Computed values

Q: What does HSE06 give for a complex of P substituting for C and Cl substituting for C in 4H-SiC (in its lowest form at each charge) (remark: not checked against measurements)?
A: The lowest eigenvalue of the elastic dipole tensor in charge state -1, with the Fermi level at the VBM (positive for lattice expansion) is 35.7 eV, the middle principal elastic dipole moment at charge -1, Fermi level at VBM (sign convention: positive expands the crystal) is 37.2 eV and the maximum eigenvalue of the elastic dipole tensor P_ij for q = -1 and E_F = E_VBM (positive = expansive) is 44.4 eV.